Computed values

formula & symmetry & system & theory & remark & conduction band minimum below the vacuum level [eV] \\
\hline
Mg2NiO3 & P-3m1 & (11-20) surface, 7.5 Å film & HISS & - & 2.23 \\
In$_2$B$_2$PAs$_3$ & Cm, No. 8 & (0 1 0) slab, 7.5 Å slab & DFT-r2SCAN & - & 4.01 \\
Cd$_4$HgSeTe$_4$ & Imm2, No. 44 & (1 0 0) slab, 9.1 Å slab & HSE12 & - & 3.75 \\
Ga$_3$NP$_2$ & I-4m2, No. 119 & (1 0 0) slab, 5.5 Å slab & PBEsol+D3 & - & 4.68 \\
zinc germanium nitride & R3m, No. 160 & (11-20) slab, 4.8 Å slab & DFT-HSE06 & - & 4.73 \\
TeSe2 & - & S substituting for Se in a sheet, 1 in 24 & DFT-r2SCAN & - & 3.72 \\
tungsten telluride & P-6m2, No. 187 & 2D form, 3 monolayers & rev-vdW-DF2 & - & 3.77 \\
Rb$_2$NbO$_3$F & - & slab cut parallel to the (100) plane, with a thickness of about 10 Å & optB88-vdW & - & 3.52 \\
CuAsO2 & P-1 & sheet, 3 layers & HSE06+D3(BJ) & - & 2.68 \\
Mo$_2$S$_2$SeTe & Pm, No. 6 & 2D form, 2 monolayers & rVV10 & doubtful & 3.95 \\
copper aluminium diselenide & P4$_2$/m, No. 84 & (1 0 1) slab, 12.5 Å slab & DFT-HSE06 & - & 3.07 \\
α-cristobalite germania & P4$_1$2$_1$2, No. 92 & (1 0 0) slab, 5.0 Å slab & DFT-PBEsol & - & 4.85 \\
Al$_5$AsSb$_4$ & Imm2, No. 44 & (1 0 0) slab, 4.3 Å slab & HSE12s+SOC & - & 3.64 \\
NaMoF$_6$ & Fm-3m, No. 225 & (0 0 1) slab, 8.4 Å slab & r²SCAN+rVV10 & - & 5.45 \\
W$_3$Mo$_2$S$_5$Se$_5$ & Cm, No. 8 & 2D form, 2 monolayers & HISS & doubtful & 3.84 \\
Mg$_2$Cd$_2$HgTe$_5$ & Imm2, No. 44 & (1 0 0) slab, 4.6 Å slab & WC & - & 3.28 \\
MgMn$_2$F$_6$ & R-3, No. 148 & (0001) slab, 15.2 Å slab & HSE12 & doubtful: the cell's symmetry or starting geometry may have kept it from a lower structure & 3.62 \\
CsPbTlBr$_6$ & P312, No. 149 & (11-20) slab, 7.5 Å slab & DFT-r2SCAN & - & 4.76 \\
orthorhombic LaYO3 & Pnma & (001) surface, 11.7 Å film & HISS & - & 1.37 \\
Ba$_2$MgF$_6$ & P-3m1, No. 164 & (10-10) slab, 19.9 Å slab & optB88-vdW & - & 0.99 \\
LiCNS & Pnma, No. 62 & (0 1 0) slab, 7.3 Å slab & r²SCAN+D3(BJ)-ATM & doubtful: the cells may differ in a second way, such as a distortion that only some of them made, so their differences needn't come from the stated change & 1.92 \\
Si2CGe & C2 & (100) surface, 6.9 Å film & DFT-PBEsol & - & 4.55 \\
RbVO3 & Pbcm & (010) surface, 17.0 Å film & BLYP & - & 2.95 \\
SrS2O6 & - & Cl substituting for S in a sheet, 7.14% Cl & DFT-PBEsol & - & 5.06 \\
Bi$_2$Sb$_2$Se$_3$Te$_3$ & - & neutral antimony-on-tellurium antisite (6-fold site) in a sheet, calculated in a cell of 20 atoms & DFT-r2SCAN & - & 5.14 \\
Ga$_2$TeS & P-3m1, No. 164 & 2D form, 4 monolayers & r²SCAN+D3(BJ) & - & 4.36 \\
bismuth indate & Pna2$_1$, No. 33 & (1 0 0) slab, 11.9 Å slab & PBEsol+D3 & - & 3.67 \\
In$_4$PAs$_3$ & Pmn2$_1$, No. 31 & (1 0 0) slab, 8.5 Å slab & HISS & - & 3.79 \\
NaCdAs & Pnma, No. 62 & (0 1 0) slab, 8.9 Å slab & PBEsol+D3(BJ) & - & 3.76 \\
In$_2$AlPAs$_2$ & I-4m2, No. 119 & (1 0 0) slab, 8.3 Å slab & DFT (LDA) & - & 4.19 \\
La$_2$ScInO$_6$ & P2$_1$/c, No. 14 & (0 1 0) slab, 11.3 Å slab & DFT (LDA) & - & 3.15 \\
lithium metaplumbate & - & slab cut parallel to the (010) plane, t ≈ 14 Å, outermost Pb atoms replaced with Sn & DFT-PBEsol & - & 4.78 \\